First-principles data

ordered Hf0.125Ti0.875N (Fm-3m, no. 225), at 300 K
functional: DFT-r2SCAN
median mean free path of heat-carrying phonons: 67 nm
median phonon group velocity (heat-carrying modes): 4.4 km/s
median relaxation time of heat-carrying phonons: 18 ps